First-principles data

* Fe2MnGe, film with its surfaces parallel to the (110) planes, roughly 8 angstroms thick: r2SCAN vacuum work function 4.7 eV
* Sc3SiC (Pm-3m, No. 221), neutral antisite C on the Si sublattice, cell size N_atoms = 35: optB88-vdW D(E) averaged from about 0.4 eV below to about 0.4 eV above E_F 0.527 states/eV per atom
* Nb2NaKO6 (Pm, No. 6), O-site N (site 1 of 6), 1 of 24 replaced: r2SCAN calculated width of the largest electronic gap close to E_F 1.046 eV, calculated E_LUMO − E_HOMO 1.046 eV
* Ni3Sn-type InNi3(10-10), film 4.6 angstroms in thickness: PBEsol+SOC total magnetic moment per atom 0.2 μB/atom
* La3NPSb (P2_1/m, No. 11): r2SCAN shortest interatomic distance d_min 2.237 Å
* In6Au2Pd(001) (Immm, No. 71), film 6.9 angstroms in thickness: r2SCAN vacuum work function 4.3 eV
* TiNbMo4 (Cmmm), (100) surface, 8.9 Å film: LDA (remark: doubtful: it includes the strain energy of another functional's geometry) surface energy 3.0 J m-2
* TlHF2 (I4/mcm), (100) surface, 11.7 Å film: r2SCAN ionisation energy 7.1 eV
* HfInAgS3(010) (Cmcm, No. 63), film 15.0 angstroms in thickness: PET-OMat-S (machine-learned potential) surface energy 0.2 J m-2
* Mo2TiHfN4 (C2/m, No. 12): PET-OMat-S (machine-learned potential) ΔH_f -1.0 eV per atom
* Ni2B (I4/mcm), Be substituting for Ni, 1 in 16: r²SCAN+rVV10 D(E) averaged from about 0.4 eV below to about 0.4 eV above E_F 0.553 states/eV per atom
* AlIn3P2As2 (C2, No. 5), neutral Cu interstitial defect, 32-atom simulation cell, with respect to the elemental phases: PET-OMAD-S+D3(BJ) (machine-learned potential) formation energy E_f 1.0 eV
* Ga2Nb2Ti, film with its surfaces parallel to the (100) planes, ≈14-Å-thick layer with the outermost Ga substituted by Al, indices in the ordered crystal's lattice basis: PBEsol mean nearest-neighbour distance 2.577 Å, height difference Δz between the highest and lowest atoms 12.43 Å, first-neighbor distance from a substitutional site to the film's host atoms 2.516 Å
* ordered CdS0.6Se0.4(100) (Imm2, No. 44), film 8.4 angstroms in thickness: HISS ionisation energy 6.8 eV
* Ga2AlNi6Y6 (Immm, No. 71): PET-OMat-S (machine-learned potential) bulk modulus 89 GPa
* Rh3Ir3Mo2 (P-6m2, No. 187), neutral antisite Mo on the Ir sublattice, 24-atom simulation cell, with respect to the elemental phases: r²SCAN+rVV10+SOC (remark: doubtful: it includes the strain energy of another functional's geometry) formation energy E_f 0.2 eV
* Ga4InP2As3 (I-4m2, No. 119), Ga-site Pb (next to 4 As), 1 of 20 replaced: r2SCAN (remark: doubtful: the k-mesh, or the interpolation on it, may be too coarse) mean dopant–neighbour distance over the 4 closest atoms 2.718 Å
* AlCu3Ni (Cm, No. 8): PBEsol+SOC calculated E_gap 0.0 eV
* SrThCl6 (R-3), (10-10) surface, 7.8 Å film: PBEsol E_vac − E_CBM 3.7 eV
* LaHfCo10 (Pmmm), neutral Co vacancy (site 2 of 5), 24-atom cell, from the pure elements: PBEsol formation energy E_f 1.6 eV
* BiBaBO4 (C2/m, No. 12): PBEsol calculated direct gap E_g,dir 3.409 eV
* Li3PSe4 (Pmn2_1, No. 31): SOGGA atomic volume 22 Å³/atom
* SrIn5 (Cmmm), (100) surface, 4.7 Å film: r2SCAN calculated E_gap 0.0 eV
* Ba2AuCu (R3m), (11-20) surface, 6.8 Å film: LDA vacuum work function 1.9 eV